First-principles data

[DFT-HSE06] SiO2/Si0.75Ge0.25(001) strained to Si, Si dangling bond (backed by two Si and one Ge, a centre of the Pb family) with added O near the interface, within Si0.75Ge0.25, 0.9 Å from interface no. 1 (remark: one site in one model; the site was built around H, so may be tight; a lower structure may be missing; the passivant also bonds to other atoms; includes a wider rearrangement of the stack; its rebonding leaves an atom further out short of a bond; not checked against measurements): defect passivation energy with a reservoir of O2 molecules and a mid-gap Fermi level in Si0.75Ge0.25 (negative for an exothermic reaction) = -4.70 eV, passivation reaction energy (negative if exothermic) from H2O, releasing H2 (Fermi level at mid-gap of Si0.75Ge0.25) = -2.09 eV
[HISS] Si4O5N2 on Si(001), Si dangling bond (backed by three Si, a centre of the Pb family) with added O near the interface, 0.9 Å into the Si from interface 1 (remark: one site in one model; the site was built around H, so may be tight; a lower structure may be missing; the passivant also bonds to other atoms; its rebonding leaves an atom further out short of a bond; not checked against measurements): defect passivation energy with chemical potentials set by O2 molecules (Fermi energy at Si midgap, negative if exothermic) = -3.90 eV, passivation energy ΔE_pass with H2O as precursor and H2 as by-product (negative = exothermic), E_F at midgap of Si = -1.14 eV
[DFT-r2SCAN] N vacancy with extra O near the Si3N4/SiO2 interface, 0.7 Å deep in a-Si3N4, measured from interface 1 (remark: one site in one model; the defect moves or rebonds away from this site; not checked against measurements): energy change on passivation, atoms exchanged with O2 molecules, Fermi level at midgap of amorphous Si3N4 (negative if exothermic) = -5.29 eV, energy change on passivating with H2O and liberating H2 (negative if exothermic), E_F at mid-gap of amorphous Si3N4 = -2.81 eV
[DFT-r2SCAN] O-decorated V_N near the interface between HfO2 and GaN(0001), depth 1.5 Å in the GaN, Ga-polar (0001) face against HfO2, interface 1 (remark: one site in one model; the defect moves or rebonds away from this site; includes a wider rearrangement of the stack; not checked against measurements): defect passivation energy with a reservoir of O2 molecules and a mid-gap Fermi level in GaN (negative for an exothermic reaction) = -3.40 eV, passivation reaction energy (negative if exothermic) from H2O, releasing H2 (Fermi level at mid-gap of GaN) = -0.91 eV